First-principles data

DFT-r2SCAN predicts that Sc<sub>2</sub>VB<sub>4</sub>N (R-3m, rhombohedral) has an elastic shear modulus of 216 GPa and a Young's modulus of 493 GPa. DFT-r2SCAN predicts that NaLuCd2Te4 (P-3m1) has an elastic shear modulus of 15 GPa and a Young's modulus of 39 GPa. DFT-r2SCAN gives Be2Ir3Dy (P6/mmm) an elastic shear modulus of 82 GPa and a Young's modulus of 217 GPa. DFT-r2SCAN gives BaYAlTiO<sub>6</sub> (Pc, monoclinic) an elastic shear modulus of 77 GPa and a Young's modulus of 192 GPa.